Simulation summary

r²SCAN+rVV10 gives a RhBa2H2(001) slab in I4/mmm a surface energy per unit area of 0.30 J m-2.
r²SCAN gives a Ga8ZnNi10Hf(312) slab in I4/m an adsorption energy E_ads of H at the r2SCAN level of -0.46 eV, a r²SCAN adsorption energy of CH3 of 0.42 eV and a r2SCAN adsorption energy of H relative to that of CH3 of -0.88 eV.
the study of doping limits (r²SCAN, against HSE06's band edges) predicts that Cu2SiTe3 in Cc has a p-type dopability limit above the valence band edge of -0.70 eV and a depth of the n-type pinning level below the bottom of the conduction band of 0.52 eV.
HSE06 with spin-orbit coupling predicts that MgCa4TeSe4 in I4/m has a computed band gap of 2.72 eV.
r²SCAN+U gives LiCaMnV2P3O12 in Cc a net magnetization of 0.00 μB per atom.
r²SCAN gives Be31InPTe31 in P1 a mass density of 4.99 g/cm3, a decomposition energy ΔEd (compound minus competing phases) of 4 meV atom⁻¹ and a crystal binding energy relative to isolated atoms of 3.49 eV/atom.
r²SCAN+rVV10 predicts that RuMg2H6 in Fm-3m has a net magnetization of 0.00 μB per atom.
DD-RSH-CAM with spin-orbit coupling gives ordered In0.5Ga0.5S in Pmn21 a computed band gap of 2.64 eV.